bare (0001)-oriented titanium surface, ordered monolayer of the amine C12H27N (R-NH2 → RNH2*, R = dodecyl), 5.39 molecules/nm², 2 per cell by BEEF-vdW on rev-vdW-DF2 geometries (remark: this kind of calculation missed its lab check; r2SCAN+rVV10's magnetism here may be an artefact; such changes were mostly too negative; without spin, though the layer may be magnetic; its size may be too small, as electrons may leak into the layer) => ΔWF upon coating -2.67 eV
hydroxylated monoclinic ZrO2(-111) with 4.5 bridging OH per nm², ordered monolayer of the silanetriol C8H20O3Si (O-H* + R-Si(OH)3 → O-Si(OH)2R* + H2O, R = octyl), 4.51 molecules/nm², 2 per cell by r2SCAN+rVV10 on rev-vdW-DF2 geometries (remark: this kind of calculation missed its lab check; such changes were mostly too negative; the silanes aren't cross-linked; includes a rearrangement of the surface) => work function shift ΔΦ on coating (vacuum-level step, excluding band bending) 0.08 eV
bare (111)-oriented silver surface, ordered monolayer of the alkyne C10H18 (R-C≡CH → RCC* + ½ H2, R = octyl), 3.97 molecules/nm², 2 per cell by BEEF-vdW on rev-vdW-DF2 geometries (remark: this kind of calculation missed its lab check; such changes were mostly too negative) => ΔWF upon coating -1.20 eV
bare GaN(10-10), ordered monolayer of the carboxylic acid C13H23F3O2 (R-COOH → RCOO* + H*, R = 12,12,12-trifluorododecyl, H* on a surface anion), 2.43 molecules per nm², 2 per cell by rev-vdW-DF2 (remark: this kind of calculation missed its lab check; such changes were mostly too negative) => work function shift ΔΦ on coating (vacuum-level step, excluding band bending) -0.55 eV
bare NiAl(110) surface, ordered monolayer of the phosphonic acid C12H27O3P (R-PO(OH)2 → RPO3H* + ½ H2, R = dodecyl), 3.46 molecules/nm², 2 per cell by r2SCAN+rVV10 on rev-vdW-DF2 geometries (remark: this kind of calculation missed its lab check; such changes were mostly too negative) => ΔWF upon coating -1.79 eV
bare (110)-oriented tungsten surface, ordered monolayer of the phosphonic acid C11H26NO3P (R-PO(OH)2 → RPO3H* + ½ H2, R = 11-aminoundecyl), 4.72 molecules/nm², 1 per cell by r2SCAN+rVV10 on rev-vdW-DF2 geometries (remark: this kind of calculation missed its lab check; such changes were mostly too negative; its size may be too small, as electrons may leak into the layer) => ΔWF upon coating -3.55 eV
OH/NH-terminated β-Si3N4(0001) (6.0 and 6.0 nm⁻², respectively), ordered monolayer of the silanetriol C11H24O3Si (O-H* + R-Si(OH)3 → O-Si(OH)2R* + H2O, R = undec-10-enyl), 4 molecules/nm², 2 per cell by rev-vdW-DF2 (remark: this kind of calculation missed its lab check; such changes were mostly too negative; the silanes aren't cross-linked) => work function shift ΔΦ on coating (vacuum-level step, excluding band bending) -1.24 eV
bare (111)-oriented iridium surface, ordered monolayer of the alcohol C12H26O (R-OH → RO* + ½ H2, R = dodecyl), 5.24 molecules/nm², 1 per cell by optB88-vdW on rev-vdW-DF2 geometries (remark: this kind of calculation missed its lab check; such changes were mostly too negative; noisy by about 0.05 eV) => ΔWF upon coating -1.19 eV
pristine α-Al2O3(1-102), ordered monolayer of the alcohol C4H10O (R-OH → RO* + H*, R = butyl, H* on a surface anion), 4.11 molecules/nm², 1 per cell by r2SCAN+rVV10 on rev-vdW-DF2 geometries (remark: this kind of calculation missed its lab check; such changes were mostly too negative) => work function shift ΔΦ on coating (vacuum-level step, excluding band bending) -0.41 eV
bare (111)-oriented aluminum surface, ordered monolayer of the sulfonic acid C12H26O3S (R-SO3H → RSO3* + ½ H2, R = dodecyl), 4.15 molecules/nm², 2 per cell by rev-vdW-DF2 (remark: this kind of calculation missed its lab check; such changes were mostly too negative; a thicker slab binds a little more weakly) => ΔWF upon coating -1.08 eV
bare Pt(111), ordered monolayer of the phosphonic acid C4H11O3P (R-PO(OH)2 → RPO3* + H2, R = butyl), 3.75 molecules per nm², 1 per cell by optB88-vdW on rev-vdW-DF2 geometries (remark: this kind of calculation missed its lab check; such changes were mostly too negative; noisy by about 0.05 eV) => ΔWF upon coating -1.37 eV
4H-SiC(0001):OH, with a 1:1 ratio of OH to top-layer Si atoms, ordered monolayer of the aminosilane C11H19NSi (O-H* + R-SiMe2(NMe2) → O-SiMe2R* + HNMe2, R = benzyl), 3.05 molecules/nm², 2 per cell by rev-vdW-DF2 (remark: this kind of calculation missed its lab check; on the hexagonally stacked one of this polytype's two terraces; such changes were mostly too negative; the uncoated slab has two close forms, which differ in work function) => work function shift ΔΦ on coating (vacuum-level step, excluding band bending) -0.18 eV
pristine (010) surface of β-Ga2O3, ordered monolayer of the carboxylic acid C19H38O2 (R-COOH → RCOO* + H*, R = octadecyl, H* on a surface anion), 4.37 molecules/nm², 3 per cell by optB88-vdW on rev-vdW-DF2 geometries (remark: this kind of calculation missed its lab check; such changes were mostly too negative) => work function shift ΔΦ on coating (vacuum-level step, excluding band bending) -1.08 eV
bare (111)-oriented gold surface, ordered monolayer of the phosphonic acid C6H7O3P (R-PO(OH)2 → RPO3* + H2, R = phenyl), 4.58 molecules/nm², 2 per cell by BEEF-vdW on rev-vdW-DF2 geometries (remark: this kind of calculation missed its lab check; such changes were mostly too negative; without the herringbone reconstruction) => ΔWF upon coating 0.08 eV
bare tetragonal SrTiO3(001), TiO2-ended, ordered monolayer of the sulfonic acid C8H18O3S (R-SO3H → RSO3* + H*, R = octyl, H* on a surface anion), 2.2 molecules/nm², 2 per cell by rev-vdW-DF2 (remark: this kind of calculation missed its lab check; such changes were mostly too negative) => work function shift ΔΦ on coating (vacuum-level step, excluding band bending) -0.08 eV
bare RuAl(110) surface, ordered monolayer of the thiol C6H6S (R-SH → RS* + ½ H2, R = phenyl), 3.19 molecules/nm², 2 per cell by BEEF-vdW on rev-vdW-DF2 geometries (remark: this kind of calculation missed its lab check; r2SCAN+rVV10's magnetism here may be an artefact; such changes were mostly too negative; a ring has leant over, and binds through its carbons) => ΔWF upon coating -1.14 eV